Computed values

Compound	Case	Method	Remark	Result
(101)-oriented NiSi contact on (111)-oriented silicon, with arsenic substituted for silicon at the interface	1.95×10¹⁴ per cm²	hybrid DFT (HSE06)	a lone dopant may differ; an idealized interface; the same calculation in r2SCAN failed its lab check	energy on the substitutional site in the interior of Si relative to the main interface site 1.08 eV; energy for Si-site substitution in the third atomic layer of Si with respect to the main interfacial site 0.84 eV; energy difference ΔE for Si-site substitution in the first NiSi atomic layer, measured from the main interface site 0.00 eV; energy for Si-site substitution in the NiSi interior with respect to the main interfacial site 1.09 eV
ZnSe(001) covered by YAu	-	r2SCAN with HSE06 band edges	this method failed its lab check	Schottky barrier to the conduction band -0.21 eV; Schottky barrier to the valence band 2.50 eV
amorphous SiO$_{2}$/predominantly crystalline HfO$_{2}$ with an oxide layer of 75% magnesium and 25% gallium	-	r2SCAN with HSE06's opening	a learned potential made the glass	calculated VBM-to-CBM gap of the slab 4.904 eV
SnS$_{2}$/GeI$_{2}$ van der Waals heterostructure	-	r2SCAN+rVV10	-	interlayer binding energy 11.08 meV/Å²; interlayer separation 3.568 Å; interfacial dipole 0.071 eV